Hf$_3$ZrO in Pm-3m, no. 221, N on the O site, 1 in 8 by r2SCAN → lattice constant a 4.509 Å, mean dopant-site bond length (CN = 6) 2.231 Å, volumetric strain based on volume per atom 0.017 %
Ti2TaNbAl12 in P4/mmm, Hg substituting for Al (next to 8 Al and 4 Nb), 8.33% Hg by PBEsol → electronic DOS in a window of about ±0.4 eV centered on the Fermi energy 0.427 states/eV per atom
CuFeCoSn$_2$ in Pmma, no. 51 by PET-OMat-S (machine-learned potential) → Voigt–Reuss–Hill shear modulus 58.66 GPa, Hill Young's modulus E$_H$ 146.2 GPa, highest zone-center phonon frequency of the computed cell 276.8 cm-1, Hill-averaged Poisson ratio 0.246, aggregate compressional wave velocity V$_P$ 4.456 km/s, transverse elastic wave velocity in the polycrystal 2.585 km/s
B-Ta$_2$O$_5$(001) in C2/c, no. 15, 8.0 Å film by r2SCAN → mean distance to the closest neighbouring atom 1.845 Å, slab thickness between the outermost nuclei 9.149 Å, shortest interatomic contact 1.737 Å